cubic NbRh₃ in Pm3̄m, species: B Ge Re Ru Si Sn by r2SCAN -> energy given off on taking up solid Ru 0 eV per Ru atom, mass that the first step takes up as Ru 0.0 %, energy given off on taking up solid Si 1.43 eV per Si atom, mass that the first step takes up as Si 11.7 %, energy given off on taking up solid Sn 0.45 eV per Sn atom, mass that the first step takes up as Sn 88.7 %